We ran r2SCAN+rVV10 with HSE06 band edges on a Nd substitutional on Hg (Nd<sub>Hg</sub>) in HgInAsSe (space group R3m) (at the chemical potential limit most favorable to the defect) and found that its defect formation energy at the valence band maximum (q = +1) is 1.09 eV and its defect formation energy at the valence band maximum (q = 0) is 1.29 eV.